formula  system  method  remark  barrier for reaching the tetragonal structure [meV per formula unit]
ZrO2:Gd (Pca2₁, 12.5% cation-site substitution, 3.12% of O sites vacant for charge balance)  (001) film at 0% biaxial strain, one quasi-random Zr28Gd4O62 cell, uniform polarization reversal through the tetragonal structure  HSE06 on r²SCAN+rVV10 geometries  not checked against measurements; a more distorted form of the stress-free polar phase is lower; the tetragonal structure is distorted; the reversed state isn't stable  10.4
HfO2:Tb (Pca2₁, 18.8% cation-site substitution, 4.69% of O sites vacant for charge balance)  stress-free, one quasi-random Hf26Tb6O61 cell, uniform polarization reversal through the tetragonal structure  HSE06 on r²SCAN+rVV10 geometries  not checked against measurements; the polar phase is strongly distorted; the tetragonal structure is distorted; the reversed state isn't stable  14.6